Formula; Symmetry; Case; Theory; Remark; Highest-frequency Γ mode without LO–TO splitting [cm-1]
solid hydrogen peroxide (HO); -; P = 8 GPa; MACE-MPA-0+D3(BJ) (machine-learned potential); without LO-TO splitting; 2962
RbKAuAs; Ama2; -; r²SCAN; without LO-TO splitting; 207
AgKO4Zn3; No. 8; (010) in-plane biaxial strain of +1.6%; MACE-MPA-0 (machine-learned potential); without LO-TO splitting; 509
ErCoSi; P4/nmm; -; SevenNet-0 (machine-learned potential); without LO-TO splitting; 355